Computed values

β-Si<sub>3</sub>N<sub>4</sub>(0001) surface with 6.0 NH<sub>2</sub> and 6.0 NH groups per nm², N atom (in BCl2H5HfN3; bonded to H, B and Hf; donating an H bond to N) of the adsorbed product of the step Hf-N-H* + BCl3 → Hf-N-BCl2* + HCl (earlier: HfCl4 binds at N-H and loses Cl as HCl, then NH3 replaces the grafted group's Cl with NH2, releasing HCl (three times)), surface coverage 0.67 nm⁻² by PBEsol ΔSCF on r2SCAN+rVV10 geometries (remark: its lab check passed, but had no case like this; the product may have lower forms) => core-level N 1s binding energy (from the vacuum level of the adsorbate-free surface, calibrated to one measured line) 400.18 eV, core-level N 1s binding-energy shift (relative to the substrate's own line) -0.37 eV